Computed values

Calculations on a Ga atom (bonded to 4 O; 3.18 Å from the defect) at an O vacancy holding one H (charge +1; as H on metal; the missing O was bonded to 1 Ga and 3 Zn; nearest metals Ga at 1.8 Å, Zn at 2.1 Å, Zn at 2.6 Å, Zn at 2.8 Å and Ga at 3.2 Å) in non-crystalline Ga-Zn oxide of metal composition Ga:Zn = 1:5 with DFT (r2SCAN) (remark: such values missed their lab check; a learned potential made the glass) yield a ⁷¹Ga QCC (C_Q) of 19.0 MHz and a quadrupole asymmetry parameter η of 0.71. Calculations on an O atom (in C4H10AlO3; bonded to O and C; accepting an H bond from O) of the adsorbed product of the step O-AlEt2* + O3 → O-AlEt(CH2CH2-OOOH)* (earlier: AlEt3 monomer binds at O-H and loses Et as C2H6) on hydroxylated α-Al2O3(0001), with 15.3 bridging OH per nm² (coverage 0.73 per nm²) with r2SCAN+rVV10 (remark: the product may have lower forms) yield a bond distance R(O–O) of 1.42 Å, an interatomic distance between bonded O and C atoms of 1.47 Å, a H···acceptor distance of the hydrogen bond accepted from O of 1.83 Å and a z − z(top heavy atom of the adsorbate-free surface) of 2.5 Å. Calculations on the Fe-N pair (Fe_{Ga}–N_{O}) in β-Ga2O3 (charge +1, spin 5/2, on the Ga site with 6 O at a mean 2.00 Å and the O site with 3 Ga at a mean 1.87 Å, about Cs symmetry, nucleus: O with 2 Ga at 1.83 to 1.95 Å and 1 Fe at 1.94 Å, 1.94 Å from the atom with the most spin, mean of 2 alike) with hybrid DFT (HSE06) yield an oxygen-17 hyperfine interaction tensor eigenvalue closest to zero of -9.58 MHz, an oxygen-17 hyperfine interaction tensor eigenvalue with the middle absolute value of -13.6 MHz, a ¹⁷O principal hyperfine coupling constant (largest in magnitude) of -17.8 MHz and a core spin-polarisation contribution to A_iso(¹⁷O) of 3.81 MHz. Calculations on Ga-doped wurtzite Zn0.67Mg0.33O with Ga on 8.33% of cation sites and charge-compensating vacancies on 4.17% of cation sites (fully relaxed, one Zn26Mg16Ga4O48 SQS, uniform switching through the layered hexagonal (P6_3/mmc) structure) with r2SCAN+rVV10 (remark: this method missed its lab check; real films switch at far lower fields) yield an intrinsic coercive field from the maximum slope of the switching path, forward of 5.7 MV/cm and a theoretical intrinsic coercivity from the steepest slope of the polarization-reversal path, backward of 4.0 MV/cm. Calculations on an O atom (bonded to 1 In and 3 Zn; 3.11 Å from the defect) at an O vacancy (charge +2; the missing O was bonded to 2 In and 2 Zn; nearest metals In at 2.2 Å, Zn at 2.5 Å, Zn at 2.5 Å, Zn at 2.9 Å and Zn at 3.2 Å) in non-crystalline In–Ga–Zn oxide with [In]:[Ga]:[Zn] = 5:1:6 with DFT (r2SCAN) (remark: such values missed their lab check; a learned potential made the glass; includes a lasting rearrangement of the glass; the sign means little, as η is near 1) yield a NQCC C_Q for ¹⁷O of 1.79 MHz and a quadrupole asymmetry parameter η of 0.96. With DFT (r2SCAN), we obtain for cobalt interstitial in amorphous Na2Si2O5 (charge state q = 0, arithmetic mean over cells) (remark: a learned potential made the glass; an electronic state is unsure) a Bader charge of Co at the migration saddle point of 0.28 e, a net spin moment at the transition state of migration of 2 μ_B, a d_min(Co–X), X = any atom, migration saddle point of 1.89 Å and a network deformation energy of the glass in the activated state of the diffusion hop of 2.41 eV. With rev-vdW-DF2, we obtain for SiH2I2* → SiH2I* + I* on Si-terminated PtSi(011) (b < a < c) with 17.7 Pt nm⁻² preadsorbed (surface cell area 1.58 nm²) (remark: not checked against measurements; an adsorbed state may be short-lived; it may split as it lands; the surface itself rearranges) a ΔEr (each adsorbed species calculated separately) of -1.57 eV. With HSE06 on r2SCAN geometries, we obtain for a Ga atom (bonded to 4 O; 3.91 Å from the defect) at interstitial H (charge +1; as a hydroxyl; nearest metals Ga at 2.5 Å, Ga at 2.6 Å, Ga at 2.6 Å, Ga at 3.1 Å and Ga at 3.2 Å) in non-crystalline In–Ga–Zn oxide with [In]:[Ga]:[Zn] = 1:4:1 (remark: such values missed their lab check; a learned potential made the glass; the sign means little, as η is near 1) a ⁷¹Ga QCC (C_Q) of 17.3 MHz.